| Formula | Functional | Remark | Result |
|---|---|---|---|
| NbN0.65O1.52/Ge interface | r2SCAN with hybrid band edges | a learned potential made the glass; this method failed its lab check | Ec(Nb1O1.52N0.65) - Ec(Ge) 0.713 eV; Ev(Ge) - Ev(Nb1O1.52N0.65) 2.273 eV |
| ScSe on top of GaN(0001) | r2SCAN with HSE06 band edges | this method failed its lab check | Schottky barrier height for electrons 0.82 eV; Schottky barrier height for holes 2.33 eV |
| In(101) on LaAlO3(10−10) (rhombohedral perovskite structure) | r2SCAN+rVV10 with HSE06 band edges | - | Schottky barrier height for electrons 1.37 eV |
| NiSi on top of Si(001), with segregated Pd | r2SCAN with HSE06 band edges | this method failed its lab check | Schottky barrier height for electrons 0.58 eV; Schottky barrier height for holes 0.54 eV |